DFT results

At the PBE0-D3(BJ)//ωB97X-D3(BJ) level, the gas-phase dissociative electron attachment e⁻ + 1-C4H8 → C2H5⁻ + C2H3 (parent molecule: 1-butene) (remark: not checked against measurements) shows a thermochemical threshold energy at 0 K of 4.51 eV.
At the CCSD(T)//ωB97X-D3(BJ) level, the gas-phase dissociative ionization e⁻ + AlMe2(NMe2) → AlMe2⁺ + NMe2 + 2 e⁻ (remark: not checked against measurements) shows a thermochemical threshold energy at 0 K of 10.32 eV.